{"compound": "LaYB12", "space_group": "Fm-3m", "method": "r2SCAN", "mean atoms-in-molecules (AIM) basin volume for La [Å³]": 19.4, "mean atoms-in-molecules (AIM) basin volume for Y [Å³]": 15.4, "mean atoms-in-molecules (AIM) basin volume for B [Å³]": 8.8}
{"compound": "SrAg2Ga2", "space_group": "P4/nmm, tetragonal", "method": "r2SCAN", "remark": "metallic, and in good metals electrons carry most of the heat", "Pugh ratio (K/G)": 3.04, "compressional wave velocity [km/s]": 3.63, "v_t [km/s]": 1.74, "mean sound speed [km/s]": 1.95, "θ_D [K]": 208, "minimum lattice contribution to the thermal conductivity [W/m-K]": 0.51}
{"compound": "RuZn2Si", "space_group": "P63/mmc, hexagonal", "method": "r2SCAN", "C_abs/V of a small sphere in water (400–700 nm) [μm²/μm³]": 11, "C_abs/V of a small sphere in water (700–1350 nm) [μm²/μm³]": 8.5}
{"compound": "KZnCrF6", "space_group": "P-31c, trigonal", "method": "r2SCAN+U", "ΔE to next VB (same spin) [eV]": 0.00, "absolute energy difference between the majority- and minority-spin VBMs [eV]": 1.40}
{"compound": "ScMnRuSi2", "space_group": "I-4m2, tetragonal", "method": "r2SCAN", "volume per atom [Å³ per atom]": 15}
{"compound": "Pt3Ga5Si", "space_group": "C2/c, monoclinic", "method": "r2SCAN", "Pt 5d PDOS at E_F (states/eV/Pt atom)": 0.22, "Ga 4s PDOS at E_F (states/eV/Ga atom)": 0.076, "Ga 4p PDOS at E_F (states/eV/Ga atom)": 0.32, "Si 3p PDOS at E_F (states/eV/Si atom)": 0.37}
{"compound": "La2GaTe", "space_group": "P4/mmm, tetragonal", "method": "r2SCAN+rVV10", "5d orbital population per La atom (occupied states)": 2.2, "E_F-referenced center of mass of the occupied La 5d partial DOS [eV]": -1.86, "4f orbital population per La atom (occupied states)": 0.1, "E_F-referenced center of mass of the occupied La 4f partial DOS [eV]": -1.75, "4s orbital population per Ga atom (occupied states)": 1.3, "E_F-referenced center of mass of the occupied Ga 4s partial DOS [eV]": -5.39}
{"compound": "FeRhPt", "space_group": "Cmcm, orthorhombic", "method": "r2SCAN", "magnitude of the Fe spin magnetic moment with spin-orbit coupling [μ_B]": 3.40, "magnitude of the Rh spin magnetic moment with spin-orbit coupling [μ_B]": 0.68, "magnitude of the Pt spin magnetic moment with spin-orbit coupling [μ_B]": 0.26, "total spin moment (SOC included) [μB per formula unit]": 4.18}
{"compound": "Y6GeSi2S3", "space_group": "C2/m, monoclinic", "method": "r2SCAN", "volume per atom [Å³ per atom]": 23}
{"compound": "Ni2AuTe3", "space_group": "P-3m1, trigonal", "method": "r2SCAN", "theoretical band gap [eV]": 0.0}
{"compound": "Mg2Rh5ZnAs2", "space_group": "P4/mbm, tetragonal", "method": "r2SCAN", "Zn quadrupolar coupling constant C_Q (absolute value) [MHz]": 2.21, "highest nuclear quadrupole resonance frequency of zinc [MHz]": 0.663, "V_zz(As) [×10²¹ V/m²]": -5.89, "EFG asymmetry parameter η at the As site": 0.14, "As quadrupolar coupling constant C_Q (absolute value) [MHz]": 44.3, "highest nuclear quadrupole resonance frequency of arsenic [MHz]": 22.2}
{"compound": "TiPt4In", "space_group": "Cmcm, orthorhombic", "method": "r2SCAN", "L* (CIELAB colour)": 82, "color coordinate a*": -1, "b*": 0.00, "C* (CIELAB color)": 1}